{"compound": "anatase titania", "system": "Co on the Ti site (Co_Ti), net spin moment: 4 μB for charge -1, 3 μB for charge -2", "method": "HISS + one-dimensional multiphonon theory with HSE06 coupling", "remark": "such values missed their lab check badly, and real capture can be far faster", "direct multiphonon capture cross-section at 300 K (electron capture at charge -1) [cm²]": 1.5e-17}
{"compound": "4H-silicon carbide", "space_group": "#186", "system": "Al on the C site (Al_C), 4H, Al on the C(h) site, off-center (interstitial–vacancy-like), q = +4, 1 unpaired electron, no free-carrier scattering, direction-averaged", "method": "r2SCAN + T-matrix and Boltzmann transport", "remark": "this method missed its lab check on dopants that give free carriers; the defect's scattering is probably a little low; leaves out scattering by the defect's spin or reorientation; rough, as its electronic state depends on the k-points", "threshold defect concentration (lowering the lattice thermal conductivity at 300 K by 10%) [cm⁻³]": 1.5e+18, "threshold defect concentration (lowering the lattice thermal conductivity at 300 K by 50%) [cm⁻³]": 2.6e+19}
{"compound": "GaAlSb2", "space_group": "#115", "system": "vanadium on the Al site, alloy with ordered site occupancies", "method": "HSE06 hybrid DFT", "remark": "this method missed its lab check", "highest stable charge [e]": 0.00, "lowest stable charge [e]": -1}
{"compound": "α-cristobalite SiO2(101) with 4.9 single silanols per nm²", "system": "band of the C-H stretch of CH bonded to two C and Hf (8 modes per cell) at the reacting site after the step O-H* + Hf(MeCp)2Me(OMe) → O-Hf(MeCp)2Me* + MeOH, 1.6 nm² cell", "method": "r2SCAN+rVV10", "remark": "not checked against measurements; the product may have lower forms", "infrared intensity (per cell, field normal to the surface) [km/mol]": 6.8}
{"compound": "aqueous ligand substitution [NbO(C3H2O4)(OH)(H2O)2] + C3H4O4 → [NbO(C3H2O4)(C3H3O4)(H2O)2] + H2O", "system": "ligand, in any protonation state: malonate", "method": "r2SCAN-D4/SMD//B3LYP-D4 with 12 explicit outer waters", "remark": "not checked against measurements, and ωB97M-V/SMD's mean absolute error on binding constants is 2.5 log units", "log10 of the equilibrium constant at 25 °C": -0.7}
{"compound": "the gas-phase ligand exchange Ta((CH3)3CN)(N(CH3)2)3 + SiH2I2 → Ta((CH3)3CN)(N(CH3)2)2I + SiH2IN(CH3)2", "method": "ωB97X-D3(BJ)", "transition-state entropy at 298 K and 1 bar (relative to the separated reactants, singlet path, step 2 of 2) [J/(mol K)]": -222.3, "zero-point contribution to the transition-state enthalpy (relative to the separated reactants, singlet path, step 2 of 2) [kJ/mol]": 11.8}
{"compound": "HZO", "space_group": "#7", "system": "Y on the Zr site paired with Sc on the Hf site (Y_Zr–Sc_Hf), polar orthorhombic phase, Hf and Zr in alternate (001) planes, charge -1, spin 1/2, about C1 symmetry, nucleus: Zr with 7 O at 1.99 to 2.27 Å, 3.13 Å from the atom with the most spin", "method": "r2SCAN on HSE06 geometries", "remark": "this charge is never the stable one; the isotropic part lacks core polarization; in a test radical the isotropic part was over 25% off the all-electron value", "axial ⁹¹Zr hyperfine coupling b (A∥ = a + 2b) [MHz]": -0.28}
{"compound": "InAlP2 (P-4m2) with Sn on 3.12% of the In sites (3.4×10²⁰ cm⁻³)", "system": "ordered alloy, periodic array of neutral dopants, at the undoped r2SCAN lattice", "method": "r2SCAN meta-GGA", "remark": "not checked against measurements", "mean linear lattice strain if the cell were freed [%]": 0.020, "lattice strain along c if the cell were freed [%]": 0.153, "lattice strain perpendicular to c if the cell were freed [%]": -0.046, "linear lattice strain per dopant density [Å³]": 0.60, "calculated change in the band gap from the dopants' lattice strain alone [eV]": -0.006}